First-principles data

Task: estimate the r²SCAN result for Bi2MgO4 (P4/ncc).
Answer: density ρ 7.76 g cm⁻³, signed distance to the hull of all other phases (positive above) 132 meV/atom and cohesive energy 4.15 eV/atom